Simulation summary

With r2SCAN meta-GGA, we obtain for MgZnP₄ (space group P2₁/c) a total magnetic moment per atom of 0.00 μB/atom. Calculations on SrCoAs (space group P2₁3) with r2SCAN meta-GGA yield a total magnetic moment per atom of 0.00 μB/atom. With evGW0 from r²SCAN, we obtain for thallous thiocarbonate (space group C2/c) a smallest direct gap from eigenvalue self-consistent GW0 of 2.89 eV. Calculations on Li₂SrSn₂Te₄ (space group R-3m) with r2SCAN meta-GGA yield a mass per unit volume of 5.07 g/cm^3, a ΔE vs. competing phases of 53 meV per atom and a cohesive energy per atom of 3.20 eV per atom.